r2SCAN on HSE06 geometries run on α-Al2O3, Fe interstitial, charge +3, spin 1/2, about Ci symmetry, nucleus: Al with 6 O at 1.80 to 2.10 Å, 2.85 Å from the atom with the most spin, mean of 2 alike, the higher in isotropic coupling's size of 2 such finished: quadrupole coupling eQVzz/h of ²⁷Al = -2.92 MHz, net spin on the atom (in its Voronoi cell) = 0.002 electrons
DD-PBE0 on HSE06 geometries run on wurtzite AlN (space group P63mc), Ge dopant on a N site, charge +1, spin 1, about Cs symmetry, nucleus: Al with 3 N at 1.86 to 1.88 Å and 1 Ge at 2.28 Å, 2.28 Å from the atom with the most spin (remark: the sign means little, as η is near 1) finished: quadrupole coupling eQVzz/h of ²⁷Al = -4.76 MHz